First-principles data

When a (11-20)-oriented surface of ordered In<sub>0.2</sub>Ga<sub>0.8</sub>P (space group R3m, #160) (t<sub>film</sub> = 7.8 Å) is calculated with LAK (remark: doubtful: it includes the strain energy of another functional's geometry), the surface energy is 0.81 J/m2.
When a (11-20)-oriented surface of Sc2 Si3 Y2 (space group P-6m2, #187) (t<sub>film</sub> = 4.7 Å) is calculated with DFT (PBEsol), the surface energy is 1.11 J/m2.
We ran r2SCAN meta-GGA on a (001)-oriented surface of Au1 Be1 (space group P2<sub>1</sub>3, #198) (t<sub>film</sub> = 4.7 Å) and found that its surface energy is 1.04 J/m2.
We ran EAM (force field) on the (11-20) surface of CoFe (space group R-3m) (7.4 Å film) and found that its surface energy is 2.01 J/m2.
We ran PET-OMat-S (machine-learned potential) on the (010) surface of PtNiGe2 (space group P21/c) (5.9 Å film) and found that its surface energy is 0.85 J/m2.
When the (11-20) surface of PdGa2Al2Ge (space group R3m) (4.3 Å film) is calculated with MACE-MPA-0 (machine-learned potential), the surface energy is 0.73 J/m2.
We ran r2SCAN meta-GGA on a (10-10)-oriented surface of Ge2 Ni6 P1 (space group P-62m, #189) (t<sub>film</sub> = 21.2 Å) (remark: doubtful: it includes the strain energy of another functional's geometry) and found that its surface energy is 1.75 J/m2.
We ran PBE+D3(BJ) on a (11-20)-oriented surface of hexagonal InN (t<sub>film</sub> = 7.2 Å) (remark: doubtful: it includes the strain energy of another functional's geometry) and found that its surface energy is 1.52 J/m2.
We ran optB88-vdW on the (100) surface of NiSi (space group Pmmn) (13.3 Å film) (remark: doubtful: it includes the strain energy of another functional's geometry) and found that its surface energy is 1.57 J/m2.
When the (010) surface of GaAl2P2As (space group Imm2) (9.8 Å film) is calculated with r2SCAN meta-GGA, the surface energy is 0.94 J/m2.
We ran r2SCAN meta-GGA on the (0001) surface of hexagonal WSi2 (space group P6222) (8.8 Å film) and found that its surface energy is 2.05 J/m2.
When a (001)-oriented surface of K1 Sb1 Se2 (space group P2/c, #13) (t<sub>film</sub> = 6.3 Å) is calculated with DFT (PBEsol) (remark: doubtful: it includes the strain energy of another functional's geometry), the surface energy is 0.17 J/m2.